Calculated properties

LDA gives Al3BN2P2 [P-4m2] a formation energy per atom of -0.91 eV/atom.
LDA predicts that LiBa2AgSb2 [P-6m2] has a formation energy per atom of -0.89 eV/atom.
r²SCAN+D3(BJ)-ATM predicts that K6OTe2 [Fm-3m] has a formation energy per atom of -1.23 eV/atom.
r²SCAN+rVV10 gives Y2O2Se [P-3m1] a formation energy per atom of -3.48 eV/atom.
PET-MAD-S 1.6 (machine-learned potential) predicts that InGaAl4P6 [P3m1] has a formation energy per atom of -0.62 eV/atom.
PET-MAD-S 1.6 (machine-learned potential) gives In4BP5 [I-4m2] a formation energy per atom of -0.15 eV/atom.
r²SCAN+D3(BJ) predicts that LiSe8 [C2/m] has a formation energy per atom of -0.10 eV/atom.
PBEsol gives TiMoCu2Ge4 [P4mm] a formation energy per atom of -0.26 eV/atom.